- Ta at the Σ13 (510)[001] symmetric tilt grain boundary in fcc Cu, substituting on the most open Cu site, one solute atom per 0.98 nm²: r2SCAN (remark: this method missed its lab check) segregation energy from a substitutional site in bulk Cu (negative if bound) -1.10 eV